Calculated properties

1. fluorinated (1̄11) facet of m-ZrO₂ carrying 18.0 F per square nanometre, reaction ZrCl3* + F* + HCl(g) → ZrCl4* + HF(g) at a top Zr atom (originally bonded to already come out onto the surface, 6.4 Å from its site, and has 6 F), in a rebuilt form of the surface, 1.33 nm² cell: r2SCAN+rVV10 (remark: not checked against measurements; a state may be metastable; the surface has many rebuilt forms, and lower ones may exist; the surface is metastable, as it has a lower form) ligand-uptake reaction energy 0.50 eV
2. reduced-density amorphous InGaZnO₄ (ρ = 5.24 g cm⁻³), O atom (bonded to 3 In; 3.08 Å from the defect) at interstitial H (charge -1; as H on metal; nearest metals In at 1.8 Å, Zn at 2.0 Å, Zn at 2.4 Å, Zn at 2.5 Å and In at 3.2 Å): r²SCAN (remark: such values missed their lab check; a learned potential made the glass; usually not the lowest form at this charge) ¹⁷O quadrupole coupling constant (C_Q) 5.19 MHz, electric field gradient asymmetry parameter 0.28